amorphous InGaZnO4 bearing 6.9 OH groups per square nanometer, surface Zn atom (bonded to 3 O, and to O of the adsorbate; 0.9 Å below the adsorbate-free surface's top heavy atom) beside the adsorbed product of the step O-AlMeCl* + H2O → O-AlCl(OH)* + CH4 (earlier: AlMe2Cl monomer binds at O-H and loses Me as CH4), adsorbed at a surface density of 0.86 × 10¹⁴ per cm² by PBEsol ΔSCF on r2SCAN+rVV10 geometries (remark: its lab check passed, but had no case like this; one small patch, and a learned potential made the glass; the surface is metastable, as it has a lower form; its calibration, in a metal, may not carry over; the product may have lower forms) → Zn 2p3/2 BE (vs. E_vac of the adsorbate-free surface, one-point calibration to experiment) 1026.38 eV
ZnO(0001) (wurtzite, hydroxylated, 5.6 bridging OH/nm²), surface Zn atom (bonded to 3 O, and to Cl of the adsorbate; 1.3 Å below the adsorbate-free surface's top heavy atom; one of 2 alike) beside the adsorbed product of the step O-H* + HfCl4 → O-HfCl3* + HCl, adsorbed at a surface density of 0.92 × 10¹⁴ per cm² by PBEsol ΔSCF on r2SCAN+rVV10 geometries (remark: its lab check passed, but had no case like this; the slab has an unscreened polarization field; the slab's own field lowers the top's lines by roughly 0.2 eV against the substrate's; its calibration, in a metal, may not carry over; the product may have lower forms) → Zn 2p3/2 BE (vs. E_vac of the adsorbate-free surface, one-point calibration to experiment) 1024.34 eV